DFT results

clean alpha-phase Al2O3(0001) substrate after ZrCl4 adsorption, undissociated, 0.73 molecules/nm² / r²SCAN+rVV10 / shortest Zr_ads–O_surf bond distance: 2.08 Å / shortest Cl_ads–Al_surf bond distance: 2.25 Å / largest change in Zr-Cl bond length on adsorption: 0.309 Å
P21/c-phase HfO2 with 3.12% of cation sites Al, 3.12% of cation sites Sc and 1.56% of O sites vacant to compensate charge, fully relaxed, single Hf30AlScO63 SQS / DFT-PBEsol (remark: not checked against measurements) / shortest edge length of the pseudo-cubic unit cell: 5.099 Å / b_pc (a_pc ≤ b_pc ≤ c_pc): 5.160 Å / longest cell edge in the pseudocubic setting: 5.257 Å
low-density a-InGaZnO4 (ρ = 4.75 g/cm³), O atom (bonded to 1 In, 1 Ga and 1 Zn at 1.85 to 2.12 Å), non-defective cell, melt-quench realization 1 / r²SCAN with semicore states (remark: such values missed their lab check; a learned potential made the glass) / ¹⁷O quadrupole coupling C_Q (eQV_zz/h): 3.67 MHz
isolated neutral K–K atom pair, lowest state found, head-on (180° c.m. scattering), c.m. energies / scalar-relativistic r²SCAN (remark: not checked against measurements) / closest-approach distance at 1000 eV: 0.4686 Å / closest-approach distance at 3000 eV: 0.3037 Å
free-standing (001) slab of monoclinic (P21/c) Hf0.5Zr0.5O2 with 6 cation layers, alternating Hf/Zr planes, (2×1) surface cell, no adsorbates / r²SCAN+rVV10 (remark: not checked against measurements) / cation Bader charge averaged over cation layer 1 (layer 1 at the face with the higher vacuum level): 2.58 e / cation Bader charge averaged over cation layer 2 (layer 1 at the face with the higher vacuum level): 2.66 e / cation Bader charge averaged over cation layer 3 (layer 1 at the face with the higher vacuum level): 2.66 e / cation Bader charge averaged over cation layer 4 (layer 1 at the face with the higher vacuum level): 2.66 e / cation Bader charge averaged over cation layer 5 (layer 1 at the face with the higher vacuum level): 2.66 e / cation Bader charge averaged over cation layer 6 (layer 1 at the face with the higher vacuum level): 2.60 e
Si-Si bond-breaking attack of OH⁻(aq) on the SiH2F-SiH3 cluster model of silicon, 3 added explicit waters, c(etchant) = 1 mol/L, along the associative path / ωB97M-V/C-PCM//B3LYP-D4 (remark: this method missed its lab check; rough, as its top isn't a saddle) / Gibbs free energy of activation ΔG‡ at 25 °C for the greatest climb from the reactants or any previously reached minimum: 38.5 kJ mol⁻¹ / log10 of the reaction rate per bond in 1/s from the Eyring equation at 25 °C with 1 M etchant: 6.0
the gas-phase dissociative ionization e⁻ + SeCl(OiPr) → SeCl⁺ + OiPr + 2 e⁻ / ωB97M-V//ωB97X-D3(BJ) (remark: not checked against measurements) / thermochemical threshold at 0 K: 11.69 eV
bare WC(0001), ending in W, reaction Ru(EtCp)2 → C14H17Ru* + H* (by C-H scission; Ru(EtCp)2 = bis(ethylcyclopentadienyl)ruthenium) at a full inhibitor layer of aniline (bound by aniline → C6H6N* + ½ H2; 3.4 per nm²), less one molecule per cell,, simulation cell cross-section 0.88 nm² / optB88-vdW//r²SCAN+rVV10 (remark: not checked against measurements; crowded by its periodic images) / activation barrier from the adsorbed state: 0.80 eV
pair of neutral As and Ru atoms in vacuum, lowest state found, head-on (180° c.m. scattering), c.m. energies / scalar-relativistic Hartree-Fock (remark: not checked against measurements) / closest-approach distance at 3 eV: 1.874 Å / closest-approach distance at 10 eV: 1.626 Å / closest-approach distance at 30 eV: 1.384 Å / closest-approach distance at 100 eV: 1.117 Å / closest-approach distance at 300 eV: 0.870 Å / closest-approach distance at 1000 eV: 0.626 Å
rutile stannic oxide (space group No. 136), Mg on the Sn site, charge -1, spin 1/2, about Cs symmetry, nucleus: Sn with 6 O at 2.02 to 2.09 Å, 4.78 Å from the atom with the most spin, mean of 2 alike / DD-PBE0 on HSE06 geometries / net spin within the atom's Voronoi cell: 0.000 electrons
Si2N2O on Si(001), O atom (bonded to 2 Si at 1.58 to 1.60 Å with an angle of 149°; 4.6 Å into the amorphous Si2N2O from the interface) in a stack / hybrid DFT (HSE06) (remark: one small model of the interface) / ground-state IAO charge of O: -0.93 e
TiO2 in the rutile structure with Ti partially replaced by Al and Ta (1 and 1, respectively, in 8 formula units), most stable configuration found, (110)-oriented film coherently strained on MoO2, Cm symmetry / DFT (LDA) (remark: not checked against measurements; for one orientation of the dopants) / strain energy referenced to the fully relaxed, stress-free cell: 180.8 meV per formula unit / mean in-plane stress σ_∥ (tension positive): -7.8 GPa / film in-plane strain set through the basal cell parameter (positive in tension): 5.79 % / in-plane strain ε_c imposed through lattice constant c (tensile > 0): -5.83 %
aqueous cleavage of the Si-O bond of Si(OH)-O at a corner of the cage Si4O6, whose other corners bear H (a cluster model of SiO2) by HF, 3 added explicit waters, c(etchant) = 1 mol/L, along the associative path / ωB97M-V/C-PCM//B3LYP-D4 (remark: this method missed its lab check) / Gibbs free energy of activation ΔG‡ at 25 °C for the greatest climb from the reactants or any previously reached minimum: 49.6 kJ mol⁻¹ / log10 of the reaction rate per bond in 1/s from the Eyring equation at 25 °C with 1 M etchant: 4.1
gas-phase reaction W(O)H4 → W(O)H3 + H / PBE0-D3(BJ) (remark: not checked against measurements) / bond dissociation enthalpy at 298 K: 262.5 kJ mol⁻¹ / reaction entropy at 298 K and 1 bar: 125 J/(mol K)
electron-impact ion-pair formation of V⁺ and Br⁻ from gas-phase VBr / ωB97M-V//ωB97X-D3(BJ) (remark: not checked against measurements) / thermochemical threshold at 0 K: 6.99 eV
single Rh atom on S-deficient freestanding monolayer 1H-WS2, one S atom removed from the top surface, at the saddle point for penetration through the sheet / r²SCAN+rVV10 / energy cost of deforming the sheet: 6.76 eV
SiHN(CH3)2* dissociation to SiN(CH3)2* + H* over Si-terminated HfSi(210) (lattice constants b < c < a) / optB88-vdW//rev-vdW-DF2 (remark: the same calculation in rev-vdW-DF2 missed its lab check) / E_TS − E_IS, with the adsorbed reactant as initial state: 0.61 eV
the reaction AlH(CH3)Cl* → Al(CH3)Cl* + H* on Al/Co-terminated CoAl(110) / rev-vdW-DF2 / Al-H bond length in the transition state (breaking bond): 2.37 Å / absolute value of the transition-state imaginary frequency, frozen slab: 378 cm^-1 / total net Bader charge of the adsorbed species in the TS geometry: 0.06 e
*CH3OH → *CH3O + *H on C54-TiSi2(111) (Si-terminated) / harmonic transition-state theory on optB88-vdW//rev-vdW-DF2 (remark: the same calculation in rev-vdW-DF2 missed its lab check on barriers) / log₁₀ of the forward rate constant k_f (s⁻¹) at 200 °C: 10.0 / log₁₀ of the forward rate constant k_f (s⁻¹) at 300 °C: 10.5 / log₁₀ of the forward rate constant k_f (s⁻¹) at 400 °C: 10.9 / log10 of the reverse rate constant in s⁻¹ at 300 °C, per site at unit coverages: 2.7 / log10 of the reactive sticking probability at 300 °C: -1.9
α-quartz silicon dioxide (space group No. 154), O self-interstitial, lowest-energy configuration for each charge state / hybrid DFT (HSE06) (remark: not checked against measurements) / ΔE_f (q = 0) at a hydrostatic volume change ΔV/V_0 = -1.5%: 50 meV / ΔE_f (q = 0) at a hydrostatic volume change ΔV/V_0 = +1.5%: -46 meV / strain-induced shift in formation energy under -2% in-plane biaxial strain on (001), charge state q = 0: 71 meV / strain-induced shift in formation energy under +2% in-plane biaxial strain on (001), charge state q = 0: -62 meV / ΔE_form (-1% strain, uniaxial stress ∥ [100], q = 0, most stable orientation): 12 meV / ΔE_form (+1% strain, uniaxial stress ∥ [100], q = 0, most stable orientation): -21 meV
gaseous TaCl4, 10 Pa in 100 Pa N2 / unimolecular rate theory on CCSD(T)//PBE0-D3(BJ) (remark: the same calculation in ωB97M-V missed its lab check on main-group rates; a ground state's spin is unsure) / log k upper limit (base 10, k in s⁻¹) for total one-step unimolecular decomposition at 100 °C: -40.9 / log k upper limit (base 10, k in s⁻¹) for total one-step unimolecular decomposition at 200 °C: -28.8 / log k upper limit (base 10, k in s⁻¹) for total one-step unimolecular decomposition at 300 °C: -21.1 / log k upper limit (base 10, k in s⁻¹) for total one-step unimolecular decomposition at 400 °C: -15.7
the gas-phase dissociation Ge(dmamp)2⁻ (rearranged) → Ge(dmamp)⁻ (rearranged) + dmamp, dmamp: 1-dimethylamino-2-methyl-2-propoxo / ωB97M-V//ωB97X-D3(BJ) (remark: not checked against measurements; the ion is at best metastable) / reaction energy for dissociation at 0 K: 3.46 eV
NiAl (space group Pm-3m), free-standing 1.21 nm thick (110) film, 6 atomic layers, with 8.6 N atoms/nm² adsorbed in an ordered layer on the top face, 300 K, current along [1-10] / RPBE on rescaled r²SCAN geometries (remark: not checked against measurements) / G_ball/W (ΔE_F = -0.2 eV): 8.25 G₀/nm / G_ball/W (ΔE_F = -0.1 eV): 8.00 G₀/nm / G_ball/W (ΔE_F = +0.1 eV): 8.17 G₀/nm / G_ball/W (ΔE_F = +0.2 eV): 7.20 G₀/nm
adsorbate-free In2O3(111) in the bixbyite structure, surface O atom (bonded to 3 In; 0.5 Å below the surface's top heavy atom; one of 6 alike) / r²SCAN+rVV10 / minimum O–In bond length: 2.08 Å / longest O–In bond: 2.14 Å